{"compound": "zinc-blende AlP", "space_group": "F-43m", "system": "B_P, charge-neutral, N↑ − N↓ = 2", "method": "PBEsol", "remark": "rough, as its electronic state depends on the k-points", "distance from B to Al (the nearest Al) [Å]": 2.14, "stretching force constant between B and Al (the nearest Al) [eV/Å²]": 7.0, "distance from B to Al (the 2nd nearest Al) [Å]": 2.15, "stretching force constant between B and Al (the 2nd nearest Al) [eV/Å²]": 4.9, "distance from B to Al (the 3rd to 4th nearest Al) [Å]": 2.19, "stretching force constant between B and Al (the 3rd to 4th nearest Al) [eV/Å²]": 4.1}